## pristine Pt(111), reaction C6H15O3Si* → C6H14O3Si + H* at a full inhibitor layer of trimethoxy(propyl)silane (bound by Si(nPr)(OMe)3 → SiC6H15O3* + ½ H2; 1.8 per nm²), supercell area of 1.67 nm²
r2SCAN+rVV10 results
C–H separation at the saddle point for the bond that breaks: 1.87 Å
C–Pt separation at the saddle point for the bond that breaks: 2.22 Å
lower limit of the transition-state imaginary frequency: 434 1/cm
zero-point energy correction to the activation energy: -0.17 eV

## Mo(110) surface covered by half a monolayer of oxygen on triply coordinated sites in a (2×1) pattern, reaction Ru(EtCp)2 → C14H17Ru* + H* (by C-H scission, on the surface's metal atoms; Ru(EtCp)2 = bis(ethylcyclopentadienyl)ruthenium), supercell area of 1.12 nm²
r2SCAN+rVV10 results
C–H separation at the saddle point for the bond that breaks: 1.51 Å
lower limit of the transition-state imaginary frequency: 1098 1/cm
zero-point correction to the TS energy referenced to the separated reactants: -0.17 eV

## bare β-Mo2N(001), reaction Hf(NMe2)4 → C8H23HfN4* + H* (by C-H scission, on the surface's metal atoms; Hf(NMe2)4 = tetrakis(dimethylamido)hafnium), supercell area of 1.44 nm²
r2SCAN+rVV10 results
remark: r2SCAN+rVV10's magnetism here may be an artefact; the slab has a lower form
C–H separation at the saddle point for the bond that breaks: 1.60 Å
lower limit of the transition-state imaginary frequency: 1026 1/cm
zero-point correction to the TS energy referenced to the separated reactants: -0.06 eV

## bare TiN(100) surface, reaction Hf(MeCp)2Me2 → C14H19Hf* + H* (by C-H scission, on the surface's metal atoms; Hf(MeCp)2Me2 = dimethylbis(methylcyclopentadienyl)hafnium), supercell area of 1.78 nm²
r2SCAN+rVV10 results
C–H separation at the saddle point for the bond that breaks: 1.47 Å
lower limit of the transition-state imaginary frequency: 1125 1/cm
zero-point correction to the TS energy referenced to the separated reactants: -0.19 eV

## bare TiC(100) surface, reaction Hf(NEtMe)4 → C12H31HfN4* + H* (by C-H scission; Hf(NEtMe)4 = tetrakis(ethylmethylamido)hafnium), supercell area of 1.21 nm²
r2SCAN+rVV10 results
remark: crowded by its periodic images
C–H separation at the saddle point for the bond that breaks: 1.43 Å
lower limit of the transition-state imaginary frequency: 1321 1/cm

## bare tetragonal W₂N(001), β-Mo₂N-type, reaction Hf(NMe2)4 → C8H23HfN4* + H* (by C-H scission, on the surface's metal atoms; Hf(NMe2)4 = tetrakis(dimethylamido)hafnium), supercell area of 1.46 nm²
r2SCAN+rVV10 results
remark: the slab has a lower form
C–H separation at the saddle point for the bond that breaks: 1.53 Å
lower limit of the transition-state imaginary frequency: 1015 1/cm
zero-point correction to the TS energy referenced to the separated reactants: -0.04 eV

## bare TaN(100) (cubic, distorted), reaction HfCp(OMe)3 → C8H13HfO3* + H* (by C-H scission, on the surface's metal atoms; HfCp(OMe)3 = (cyclopentadienyl)trimethoxohafnium), supercell area of 1.54 nm²
r2SCAN+rVV10 results
remark: a structure isn't fully relaxed; the ideal slab's distortion is peculiar to this cell
C–H separation at the saddle point for the bond that breaks: 1.52 Å
lower limit of the transition-state imaginary frequency: 980 1/cm
zero-point correction to the TS energy referenced to the separated reactants: -0.07 eV

## pristine Co(0001), reaction Mo(PhEt)2 → C16H19Mo* + H* (by C-H scission; Mo(PhEt)2 = bis(ethylbenzene)molybdenum), supercell area of 1.47 nm²
r2SCAN+rVV10 results
C–H separation at the saddle point for the bond that breaks: 1.64 Å
lower limit of the transition-state imaginary frequency: 469 1/cm

## pristine Rh(111), reaction Hf(NMe2)4 → C8H23HfN4* + H* (by C-H scission; Hf(NMe2)4 = tetrakis(dimethylamido)hafnium), supercell area of 0.99 nm²
r2SCAN+rVV10 results
remark: crowded by its periodic images; r2SCAN+rVV10's magnetism here may be an artefact
C–H separation at the saddle point for the bond that breaks: 1.49 Å
lower limit of the transition-state imaginary frequency: 903 1/cm
zero-point correction to the TS energy referenced to the separated reactants: -0.09 eV

## pristine Cu(100), reaction Ru(EtCp)2 → C14H17Ru* + H* (by C-H scission; Ru(EtCp)2 = bis(ethylcyclopentadienyl)ruthenium), supercell area of 1.01 nm²
r2SCAN+rVV10 results
C–H separation at the saddle point for the bond that breaks: 1.62 Å
lower limit of the transition-state imaginary frequency: 750 1/cm
zero-point correction to the TS energy referenced to the separated reactants: -0.25 eV

## bare Ru(0001), reaction Hf(MeCp)2Me2 → C14H19Hf* + H* (by C-H scission; Hf(MeCp)2Me2 = dimethylbis(methylcyclopentadienyl)hafnium), 1.57 nm² cell
r2SCAN+rVV10 results
C–H separation at the saddle point for the bond that breaks: 1.52 Å
lower limit of the transition-state imaginary frequency: 946 1/cm